Computed values

r2SCAN+rVV10 predicts that an F atom (bonded to Al of the surface) of reacted WF6 (split into F5W (on Al and O) and F (on Al)) on bare a-Al2O3 surface (coverage 0.90 per nm²) (remark: one small patch, and a learned potential made the glass; other products may be lower) has a length of the F-Al bond to the substrate of 1.71 Å and a perpendicular height above the outermost heavy atom of the adsorbate-free substrate of -0.3 Å.